Simulation summary

## Zr₄AlN₂ (space group Cmcm), O dopant on a N site (O_N), 1 out of 8
MACE-MPA-0 (machine-learned potential) results
substitution energy: -1.53 eV

## Y₃BiO₃ (space group P1̄), Se dopant on an O site (Se_O) (site 3 of 3), 1 out of 12
SevenNet-l3i5 (machine-learned potential) results
substitution energy: 3.14 eV

## L11 PtCu (space group R-3m), Ag substituting for Pt, 1 in 16
rVV10 results
substitution energy: 0.67 eV

## Mg₂RuPt₉ (space group P4/mmm), Ag dopant on a Pt site (Ag_Pt) (site 3 of 4), 1 out of 18
DFT-HSE06 results
remark: doubtful: it includes the strain energy of another functional's geometry
substitution energy: 0.67 eV

## InGa3P3As (space group R3m), Se substituting for As, 1 in 4
r2SCAN+rVV10 results
remark: doubtful
substitution energy: 0.17 eV

## ordered W₀.₈₇₅Mo₀.₁₂₅ (space group R3̄m), Nb dopant on a Mo site (Nb_Mo), 1 out of 4
PET-OMAD-S (machine-learned potential) results
substitution energy: -0.19 eV

## InSb-IV (space group Cmcm), Si dopant on an In site (Si_In) (site 1 of 2), 1 out of 12
DFT-HSE06 results
remark: doubtful
substitution energy: 1.24 eV

## Ni₂Si₃ (space group P6₃/mmc), Pt dopant on a Ni site (Pt_Ni), 1 out of 12
SevenNet-l3i5 (machine-learned potential) results
substitution energy: -0.20 eV

## cubic Rb2PdI6, K at the Rb position, site fraction 1/8
SevenNet-0 (machine-learned potential) results
substitution energy: 0.13 eV

## ScInTe3 (space group Cc), Mn substituting for Sc, 1 in 6
r2SCAN+rVV10 results
substitution energy: 2.81 eV

## K₂ZnGe₂O₆ (space group C222₁), In dopant on a Zn site (In_Zn), 1 out of 4
PBEsol+D3 results
remark: doubtful: it includes the strain energy of another functional's geometry
substitution energy: 1.47 eV

## Y2CdGe2 (space group P4/mbm), Hg substituting for Cd, 1 in 6
DFT-r2SCAN results
substitution energy: 0.22 eV

## natrochalcite-type NaH₃Co₂Mo₂O₁₀, Ga dopant on a Co site (Ga_Co), 1 out of 4
DFT-HSE06 results
remark: doubtful: the cell isn't fully relaxed
substitution energy: 0.87 eV

## TaPt₃Se₈ (space group P3̄m1), Cl dopant on a Se site (Cl_Se) (site 2 of 4), 1 out of 24
optB88-vdW results
remark: doubtful: it includes the strain energy of another functional's geometry
substitution energy: 0.05 eV

## Zn3SSe2 (space group Cm), As substituting for Se (site 1 of 4), 1 in 12
r2SCAN+D3(BJ)-ATM results
substitution energy: 2.28 eV

## La₂BiSbTe₂ (space group P4̄m2), Pb dopant on a Bi site (Pb_Bi), 1 out of 4
DFT-r2SCAN results
substitution energy: 0.55 eV

## YSc₂AlN₄ (space group Cmmm), Se dopant on a N site (Se_N) (next to 1 Al, 4 Sc and 1 Y), 1 out of 16
DFT-HSE06 results
remark: doubtful: it includes the strain energy of another functional's geometry
substitution energy: 2.98 eV

## Sr₂AuZn₃ (space group Fmmm), Ga dopant on a Zn site (Ga_Zn) (site 2 of 2), 1 out of 18
DFT-HSE06 results
substitution energy: -0.46 eV

## V₂TaMoS₈ (space group P6̄m2), I dopant on a S site (I_S) (site 4 of 4), 1 out of 24
HSE06+D3(BJ) results
remark: doubtful
substitution energy: 0.66 eV

## VNi (space group P4/nmm), Ag substituting for Ni, 1 in 16
DFT-PBEsol results
substitution energy: 1.57 eV

## A15 V₃Pt (space group Pm3̄n), Sn dopant on a Pt site (Sn_Pt), 1 out of 8
DFT-HSE06 results
substitution energy: 1.51 eV

## Sr₄PSe₂ (space group Cmcm), Te dopant on a P site (Te_P), 1 out of 6
TM results
remark: doubtful: it includes the strain energy of another functional's geometry
substitution energy: -0.58 eV

## CaCuO2 (space group P4/mmm), Sc substituting for Cu, 1 in 8
r2SCAN+D3(BJ) results
substitution energy: -5.15 eV

## δ′-NbN, Ga dopant on a Nb site (Ga_Nb), 1 out of 24
DFT-PBEsol results
substitution energy: 3.81 eV